Computed values

Compound	Space group	System	Functional	Density of states at the Fermi level [states/eV per atom]	Mean Fermi velocity [10⁵ m/s]	Energy relative to the unstrained cell [meV/atom]	Mean in-plane stress, positive in tension [GPa]
trigonal VS2	P-3m1	under biaxial strain of +3.6% in the (0001) plane	PBE+D3(BJ)	1.014	2.536	25.82	6.580